DFT results

Crystal	Symmetry	System	Method	Remark	Ionisation energy [eV]	lab value
SrPd2P4	I4/mmm	(100) surface, 13.8 Å film	HSE	-	4.49	-
AgPb2ClBr4	C2/m	(100) surface, 5.9 Å film	HSE12	-	6.73	-
monoclinic Si2GeN4(010) surface	No. 11	4.4 Å film	HSE	-	6.62	-
rhombohedral BaNiF6 (barium hexafluoronickelate(IV))	No. 166	(11-20)-oriented surface, 3.7 Å film	GGA-PBEsol	-	8.03	-
monoclinic Ag2HgGeSe3Te(010) surface	No. 8	4.2 Å film	MS0	-	5.81	-
orthorhombic Ag2GeS2Te(100) surface	No. 44	8.3 Å film	HSE	-	6.05	-
monoclinic SnGeSe4	No. 11	isolated sheet, 2 layers	HSE03	doubtful: this k-mesh is coarse for a metal	6.19	-
monoclinic CsO3 (cesium ozonide)	No. 14	(100)-oriented surface, 11.6 Å film	HSE	-	4.23	-
tetragonal Pb3Sn2S3Se2(110) surface	No. 107	11.8 Å film	HSE	-	4.67	-
Zr2Pt2AlBi	I-42d	(110) surface, 11.2 Å film	r²SCAN	-	3.94	-
tetragonal Rb2TiCl4Br2(100) surface	No. 139	7.1 Å film	r²SCAN	-	7.08	-
triclinic InAlSe2 (indium aluminum selenide)	No. 2	(010)-oriented surface, 20.2 Å film	GGA-PBEsol	-	5.05	-
orthorhombic Bi2Sb2S3Se3	No. 26	isolated sheet, 2 layers	HSE06+D3(BJ)	doubtful	5.82	-
monoclinic In4Se3S	No. 10	isolated sheet, 2 layers	rVV10	-	5.82	-
orthorhombic CuBiSF2(110) surface	No. 63	11.0 Å film	r2SCAN+SOC	-	5.76	-
rhombohedral InAl4As4Sb(11-20) surface	No. 160	6.2 Å film	HSE	-	5.54	-
wolframite-type magnesium molybdate(001) surface	-	4.9 Å film	LDA	-	8.17	-
rhombohedral In3GaPSb3(11-20) surface	No. 160	8.8 Å film	HISS	-	5.27	-
KF	Pm-3m	(110) surface, 9.0 Å film	LDA	-	5.80	KF (Fm-3m): ionisation energy 10.44 eV (photoelectric threshold)
tetragonal Rb2MgCl2Br2(100) surface	No. 139	5.0 Å film	vdW-DF-cx	-	5.69	-
cubic Mg2RuH6 (magnesium ruthenium hydride)	No. 225	(111)-oriented surface, 11.4 Å film	r²SCAN	-	5.49	-
monoclinic RbHgBr3 (rubidium mercury bromide)	No. 12	(110)-oriented surface, 8.3 Å film	HSE12s	-	7.60	-
orthorhombic PbHg4Se5 (lead mercury selenide)	No. 44	(100)-oriented surface, 4.4 Å film	HSE	-	6.01	-
tetragonal SrCaTi2O6 (strontium calcium titanium oxide)	No. 121	(100)-oriented surface, 5.4 Å film	GGA-PBEsol	-	5.68	-
orthorhombic CsK2CdF5 (cesium potassium cadmium fluoride)	No. 71	(010)-oriented surface, 9.6 Å film	GGA-PBEsol	-	6.48	-
monoclinic MgBi2O4 (magnesium bismuth oxide)	No. 12	(010)-oriented surface, 5.0 Å film	r2SCAN+D4	-	5.12	-
Cu2SiSe3	Cmc21	(100) surface, 17.2 Å film	r2SCAN+D4	-	4.94	-
MgHgZn2Te4	P3m1	(11-20) surface, 11.0 Å film	SCAN+rVV10	-	5.33	-
2H-SnS2	P-3m1	sheet, 3 layers	rev-vdW-DF2	-	6.85	SnS2 (P-3m1): ionisation energy 6.44 eV (single crystal, 300 K, slight surface contamination, possible band bending, XPS)
orthorhombic AlSiP3(001) surface	No. 62	6.1 Å film	HSE12s	-	5.59	-
Mg2Zn3Te5	I-4m2	(100) surface, 6.6 Å film	HSE12	-	5.94	-
triclinic BaSr2CrF8 (barium strontium chromium fluoride)	No. 2	(110)-oriented surface, 7.1 Å film	HISS	-	7.00	-